We ran r2SCAN with hybrid band edges on the interface between amorphous Si0.8Dy0.2O1.9 and 4H-SiC (remark: a learned potential made the glass; 4f levels left out) and found that its hole barrier is 2.882 eV.
We ran r2SCAN+rVV10 on P63/mmc Ti2AlN(10-10)/F-43m CdSe(110) and found that its shortest distance across is 2.43 Å and its interface dipole is -0.34 eV.
We ran r2SCAN with HSE06 band edges on crystalline Nb3TaC4 deposited on amorphous Al2O3, with 2 interfacial O atoms per nm² (remark: a learned potential made the glass; doubtful) and found that its hole barrier is 3.25 eV.
When F-43m AlSb(110) grown on F-43m CdSe(110), fit 2 is calculated with r2SCAN+rVV10 with HSE06 band edges (remark: this method missed its lab check), the valence offset (film less substrate) is 1.11 eV and the conduction offset (film less substrate) is 1.27 eV.
We ran r2SCAN+rVV10 on R-3m LiRhO2(10-14)/Pca21 PtGeSe(010) and found that its work of separation is 1.13 J/m², its shortest distance across is 2.34 Å and its interface dipole is -1.02 eV.
We ran r2SCAN+rVV10 on Cmcm Sr3Sn2O7(100)/Fd-3m Ge(100) and found that its work of separation is 0.97 J/m², its shortest distance across is 2.01 Å and its interface dipole is -3.59 eV.
We ran r2SCAN+rVV10 on Fm-3m TiN(100)/I41/amd ZrSiO4(110) (remark: this method failed a lab check: work of separation) and found that its work of separation is 1.07 J/m².
We ran r2SCAN+rVV10 with HSE06 band edges on F-43m CdSe(110) on Cmce Ba5Sb4(201) and found that its valence offset (film less substrate) is -1.59 eV and its conduction offset (film less substrate) is -0.92 eV.
When R-3m LiPb(10-11)/I4/m Nb4N5(001) is calculated with r2SCAN+rVV10, the work of separation is 1.52 J/m², the shortest distance across is 2.00 Å and the contact potential is -0.37 eV.
When a ZrNi/InAs(110) Schottky junction is calculated with r2SCAN with HSE06 band edges (remark: this method failed its lab check), the electron barrier is -0.41 eV and the hole barrier is 0.66 eV.
When Hf_Ni at the NiSi(100)/Si(111) interface (1.3×10¹⁴ cm⁻²) is calculated with HSE (remark: another sort of site lies lower; the contact is strongly strained; an idealized interface; the same calculation in r2SCAN failed its lab check), the segregation energy (from the interior of NiSi) is -1.13 eV.
We ran r2SCAN+rVV10 on rock salt-type MgO(110) with an Au(001) overlayer (remark: this method failed a lab check: a work of adhesion's change between two substrates) and found that its work of separation is 1.38 J/m², its work of adhesion (at most twice the metal's surface energy) is 1.38 J/m² and its contact angle is 91 degrees. In experiments on Au on MgO, the work of adhesion is 0.67 J/m² ((100) face, solid metal particles, ultrahigh vacuum, HRTEM particle shape).
We ran r2SCAN with hybrid band edges on the interface between amorphous Mg0.6Hf0.4O1.4 and ML MoS2 (remark: a learned potential made the glass; this method failed its lab check) and found that its electron barrier is 3.024 eV and its hole barrier is 1.099 eV.
When Fm-3m LaS(100) on Pnma GeSe(100) is calculated with r2SCAN+rVV10, the shortest distance across is 3.01 Å and the interface dipole is -1.64 eV.
We ran r2SCAN+rVV10 on δ-MoN-type MoN(10−10) with a Ni(001) overlayer and found that its work of separation is 3.33 J/m², its work of adhesion (at most twice the metal's surface energy) is 3.33 J/m², its contact angle is 82 degrees and its spacing is 1.56 Å.
We ran HSE06 + spin-orbit coupling on the GaN/In0.125Al0.625Ga0.25N heterojunction, (0001) orientation, at the in-plane lattice constant of Al0.25Ga0.75N and found that its electron barrier from the first layer into the second is 0.317 eV, its calculated first layer's gap is 3.259 eV and its calculated second layer's gap is 3.838 eV.
When the Zn0.6875Mg0.3125O/Zn0.9375Mg0.0625O heterojunction, (0001) orientation, at the in-plane lattice constant of ZnO is calculated with HSE06 + spin-orbit coupling (remark: this method failed a lab check: barrier for holes), the hole barrier from the first layer into the second is -0.195 eV.
When Fm-3m CaF2(111)/P3121 BiPO4(0001) is calculated with r2SCAN+rVV10, the work of separation is 0.93 J/m², the shortest distance across is 2.25 Å and the interface dipole is -1.04 eV.
When an Au2Pb/ZnO(000-1) Schottky junction is calculated with r²SCAN, the interface energy is 0.80 J/m².
We ran HSE on bismuth substituted for arsenic at the interface of Al0.5Ga0.5As grown on GaAs(001) (1.56×10¹⁴ cm⁻²) and found that its segregation energy (from the interior of GaAs) is 0.00 eV, its segregation energy (from the interior of Al0.5Ga0.5As) is -0.16 eV, its partition energy (inside Al0.5Ga0.5As less inside GaAs) is 0.17 eV and its shift of the band offsets (Al0.5Ga0.5As less GaAs) is 0.00 eV.
We ran r2SCAN+rVV10 on Fm-3m PbS(100)/R-3 Ba2BiSbO6(01-12) and found that its shortest distance across is 2.37 Å.
We ran r2SCAN+rVV10 on Pnma LaLuO3(100)/F-43m BAs(110) and found that its work of separation is 1.53 J/m², its shortest distance across is 1.42 Å and its interface dipole is -2.21 eV.
We ran r2SCAN+rVV10 on R-3c AlF3(01-12)/Fm-3m Ni(100) (remark: this method missed its lab check) and found that its static permittivity of the film along the normal is 4.87.
When a Dy/In2AsP(001) Schottky junction is calculated with r2SCAN with HSE06 band edges (remark: this method failed a lab check: a barrier's change between two contacts on one III–V crystal; this method failed a lab check: a barrier's change between two nitrides or other such compounds on Si or Ge; 4f levels left out), the electron barrier is -0.37 eV and the hole barrier is 1.12 eV.